DFT results

compound; space group; system; theory; remark; result
PbNbNO₂; P4/mmm; -; r²SCAN; -; volume 13.4 Å³/atom
Ga5Al2P4Sb3; R3m; +2.4% biaxial strain in the (10-10) plane, other dimensions held; r²SCAN; -; "mean distance to the nearest neighbour 2.469 Å; shortest distance from Sb to its first shell of neighbours 2.601 Å; longest distance from Sb to its first shell of neighbours 2.719 Å"
ordered Al₀.₅Ga₀.₅TaO₄; Cm; -; r²SCAN; doubtful; mean electron mass 1.37 m_e
Hf5Al3; I4/mcm; -; SCAN; doubtful: it includes the strain energy of another functional's geometry; energy of formation -0.29 eV/atom
K₂BaCd₂Te₄; C2/m; -; GGA-PBEsol; -; volume 37.6 Å³/atom
C₄H₄I₂HgN₂; C2/c; -; HSE06+D3(BJ); -; volume 16.5 Å³/atom
MgIn₂HfO₆; R3̄; in the unit cell of MgLa₂HfO₆; r²SCAN; -; "shear modulus (Hill average) 57.40 GPa; Young's modulus (Hill average) 144.1 GPa; elastic constant C11 206.6 GPa; elastic constant C12 84.60 GPa; elastic constant C13 39.72 GPa"
Sn2SBr2; R-3m; -; r2SCAN+rVV10; -; mean electron mass 0.29 m_e
Ti₂TaV₃C₄; P3̄m1; at a pressure of 12 GPa; AM05; -; net moment 0.15 μB/atom
Pd₃SeS₅; R3; +2% biaxial strain in (0001), no Poisson relaxation; HSE06+D3(BJ); -; calculated band gap 0.00 eV
VPtAl; P6₃/mmc; -; DFT-LDA; -; net moment 0.00 μB/atom
CrMoC2; P-6m2; -; r²SCAN; -; "density 7.652 g/cm³; mean distance to the nearest neighbour 2.090 Å; lattice constant a 2.824 Å; lattice constant c 5.404 Å; mean distance from the Cr site to its 6 nearest neighbours 2.061 Å"
NiMo₂Si₂; C2/m; ε_[001] = -1%, uniaxial; r²SCAN; -; calculated band gap 0.00 eV
AgNi₂InSb; P3m1; -; GGA-PBEsol; -; "density of states within about 0.2 eV of the Fermi level 0.359 states/eV per atom; shear modulus (Hill average) 49.09 GPa; Young's modulus (Hill average) 129.9 GPa; elastic constant C11 193.8 GPa; elastic constant C12 111.1 GPa; elastic constant C13 77.01 GPa"
FeRhAu; P4/nmm; -; GGA-PBEsol; -; energy of formation 0.06 eV/atom
YBiO₄; I4₁/amd; -; MACE-MPA-0 (machine-learned potential); doubtful: the cell is unstable against strain in DFT; "shear modulus (Hill average) 29.63 GPa; Young's modulus (Hill average) 80.74 GPa; elastic constant C11 136.4 GPa; elastic constant C12 52.95 GPa; elastic constant C13 79.27 GPa; elastic constant C33 227.6 GPa"
ordered PbS₀.₇₅Te₀.₂₅; C2/m; ε_[100] = +1.5%, uniaxial; HSE; -; volume 28.5 Å³/atom
Ba₂PtIrSb₂; P6̄m2; -; OFR2; -; density of states within about 0.2 eV of the Fermi level 0.898 states/eV per atom
magnesium thioindate; I422; at a pressure of 4 GPa; r²SCAN; -; "onset of strong absorption (10 per μm) 3.137 eV; reflectance at 589 nm 23.79 %; refractive index at 589 nm 2.899; extinction coefficient at 589 nm 0.109; refractive index at 193 nm 2.368; extinction coefficient at 193 nm 1.887"
MnP-type molybdenum monoarsenide; -; ε_[010] = -0.75%, uniaxial; r2SCAN+rVV10; -; "density of states within about 0.2 eV of the Fermi level 0.526 states/eV per atom; energy relative to the unstrained cell 0.466 meV/atom; uniaxial stress, positive in tension -1.421 GPa"
TaPt₃Se₈; C2/m; uniaxial [001] strain of +1.6%, laterally clamped; DFT-LDA; -; density of states within about 0.4 eV of the Fermi level 0.311 states/eV per atom
HfIr; P4/mmm; -; DFT-LDA; -; elastic Debye temperature 253.8 K
Cd3In2Al; Cmmm; -3.6% biaxial strain in the (001) plane, other dimensions held; GGA-PBEsol; doubtful; energy relative to the unstrained cell 25.87 meV/atom
KLiAgF₆; P3̄1c; -; mBEEF; doubtful: the average over energy may be far from the value at the Fermi level itself, and can even change the other way; density of states within about 0.4 eV of the Fermi level 0.608 states/eV per atom